crystal  space group  functional  remark  undoped carriers of each sign (300 K) [per cm³]  undoped carriers of each sign (600 K) [per cm³]  undoped carriers of each sign (900 K) [per cm³]
DySe$_{2}$  #129  r2SCAN + spin-orbit coupling  The undoped crystal's own electrons and holes change the coefficient by 10 μV/K or more up to 10²⁰ per cm³ at 300 K, up to 10²¹ at 600 K and up to 10²¹ at 900 K, and the second set's often at heavier doping and lower temperature too. Those values hang on the overlap, and on giving electrons and holes the same relaxation time. r2SCAN can close a real gap  3.8e+21  3.8e+21  3.8e+21